- tungsten triselenide (P6/mmm, No. 191): PBE+U density of states within about 0.4 eV of the Fermi level 0.604 states/eV per atom
- CoNi₄Si₁₀ (Immm, No. 71), -3% equibiaxial strain in (100): DFT (LDA) density of states within about 0.4 eV of the Fermi level 0.210 states/eV per atom
- TiVCo2Si2 (P21/m), +2% biaxial strain in the (001) plane, other dimensions held: DFT-PBE (remark: doubtful: the average over energy may be far from the value at the Fermi level itself, and can even change the other way) density of states within about 0.4 eV of the Fermi level 0.758 states/eV per atom
- NbW₃Se₆Te₂ (Pm, No. 6): PW91 (remark: doubtful) density of states within about 0.4 eV of the Fermi level 0.279 states/eV per atom
- VHfTaC₃ (P-3m1, No. 164), -0.8% [0001] uniaxial strain: rev-vdW-DF2 density of states within about 0.4 eV of the Fermi level 0.333 states/eV per atom
- LuLaRu6Si4 (P6/mmm), at 3 GPa: DFT (LDA) density of states within about 0.4 eV of the Fermi level 0.798 states/eV per atom
- Sc₃B₅N₈ (P3m1, No. 156), at the lattice parameters of Al₃B₅N₈: DFT (LDA) density of states within about 0.4 eV of the Fermi level 0.262 states/eV per atom
- W3TaS2Se6 (P3m1): r2SCAN+rVV10 (remark: doubtful: the average over energy may be far from the value at the Fermi level itself, and can even change the other way) density of states within about 0.4 eV of the Fermi level 0.184 states/eV per atom